Computed values

Compound & Symmetry & Case & Theory & Remark & VBM depth below vacuum [eV] \\
\hline
Zn4S3Te & R3m & (11-20) surface, 7.8 Å film & HSE06 & - & 6.1 \\
trigonal SnGe3C2(11-20) surface & P3m1, no. 156 & d_slab = 3.6 Å & PBEsol & - & 4.7 \\
triclinic SnRbCl2I(110) surface & P-1, no. 2 & d_slab = 13.8 Å & PBEsol & - & 6.0 \\
rhombohedral gallium aluminum nitride (Ga3AlN4) & R3m, no. 160 & (11-20) facet, d_slab = 4.7 Å & r2SCAN+D4 & - & 5.6 \\
BaSrNCl & R3m & (11-20) surface, 3.9 Å film & HSE12s & - & 3.0 \\
monoclinic CuScSSe(100) surface & C2/m, no. 12 & d_slab = 6.2 Å & PBEsol & - & 4.7 \\
PbGeTeO6 & P312 & (11-20) surface, 5.1 Å film & LDA & - & 6.7 \\
trigonal Zn2HgSe2Te(11-20) surface & P3m1, no. 156 & d_slab = 8.4 Å & PBEsol & - & 5.4 \\
indium chromium sulfide (InCrS3) & - & substitutional chlorine impurity at the sulfur site (ClS) (next to 1 Cr and 2 In) in a sheet, 1 out of 12 & HSE06 & - & 6.1 \\
monoclinic lead tin selenide (Pb3SnSe4) & C2/m, no. 12 & (010) facet, d_slab = 10.7 Å & HISS+SOC & - & 4.7 \\
HfPt2S3Se3 & Cm & sheet, 2 layers & HSE06+D3 & doubtful & 6.1 \\
cubic AcSCl(110) surface & F-43m, no. 216 & d_slab = 12.3 Å & r2SCAN+rVV10 & - & 5.1 \\
monoclinic lithium phosphide (LiP) & P21/c, no. 14 & (010) facet, d_slab = 4.9 Å & HSE06 & - & 4.4 \\
tetragonal Zn5S2SeTe2(100) surface & I-4m2, no. 119 & d_slab = 6.1 Å & r2SCAN & - & 5.3 \\
monoclinic Ga2InBAs4(010) surface & Cm, no. 8 & d_slab = 9.8 Å & LDA & - & 5.1 \\
orthorhombic sodium cadmium arsenide (NaCdAs) & Pnma, no. 62 & (010) facet, d_slab = 8.9 Å & WC & - & 3.7 \\
rhombohedral Zn2STe(11-20) surface & R3m, no. 160 & d_slab = 8.1 Å & LDA & - & 5.7 \\
monoclinic YHOSe(100) surface & P21/m, no. 11 & d_slab = 10.3 Å & r2SCAN & - & 5.5 \\
orthorhombic potassium tin hydride (KSnH) & Ama2, no. 40 & (100) facet, d_slab = 14.0 Å & r2SCAN & - & 3.0 \\
rhombohedral B2PSb(11-20) surface & R3m, no. 160 & d_slab = 6.9 Å & LAK & - & 5.3 \\
tetragonal Cu2AgPSe4(100) surface & I-42m, no. 121 & d_slab = 11.4 Å & r2SCAN & - & 5.5 \\
SnGe & P63mc & (10-10) surface, 7.5 Å film, hydrogen-capped & PBEsol & - & 4.6 \\
monoclinic K2HSBr(010) surface & P21/m, no. 11 & d_slab = 9.6 Å & r2SCAN & - & 5.0 \\
ScBiTe3 & R3m & sheet, 1 layer & HSE06+D3 & doubtful & 6.4 \\
rhombohedral indium chromium oxide (InCrO3) & R-3, no. 148 & (0001) facet, d_slab = 9.4 Å & HISS & - & 6.6 \\
ZnMoO4 & C2/c & sheet, 1 layer & rVV10 & - & 7.7 \\
Mg2Cd3S3Se2 & R3m & (11-20) surface, 8.3 Å film & BEEF-vdW & - & 6.1 \\
ZnVO3 & Cmcm & (010) surface, 10.2 Å film & r2SCAN+rVV10 & - & 5.6 \\
trigonal GaInNAs(11-20) surface & P3m1, no. 156 & d_slab = 5.6 Å & PBEsol & - & 5.2 \\
orthorhombic strontium tin telluride (SrSn2Te3) & Immm, no. 71 & (100) facet, d_slab = 9.1 Å & r2SCAN & - & 4.3 \\
trigonal Al2Si2P3Br3 & P31m, no. 157 & sheet, 1-layer-thick film & LDA & doubtful & 6.4 \\
monoclinic SbVO4(001) surface & P21/c, no. 14 & d_slab = 10.3 Å & HISS & not the ground state & 6.5 \\